Computed values

Within PET-OMat-S (machine-learned potential), RuPdNi2Ge4 [Pm] (remark: without LO-TO splitting) is found to have a top zone-centre optical mode of 278 cm-1. Within PET-OMat-S+D3(BJ) (machine-learned potential), IrCuF8 [Imm2] (-2.25% uniaxial strain along [100]) is found to have a cell volume per atom of 13.4 Å^3/atom. AlN (aluminium nitride) [F-43m] (cell parameters taken from GaN) was studied in PBEsol+SOC, where its calculated band gap equals 3.09 eV. In the lab, unstrained AlN (zincblende, F-43m) shows a band gap of 5.34 eV. W3NbSe3Te5 [Pm] was studied in r2SCAN+D3(BJ), where its formation energy equals -0.36 eV per atom.